tetragonal Rh₂MoO₆ (No. 136) by r²SCAN+U → crystal density 6.85 g/cm3, energy relative to the most stable decomposition products -36 meV/atom, Fermi-level density of states 0.18 per eV per atom
orthorhombic LiBiO₂ (No. 49) by r²SCAN → crystal density 7.17 g/cm3, energy relative to the most stable decomposition products 6 meV/atom, cohesive energy Ec 3.98 eV atom⁻¹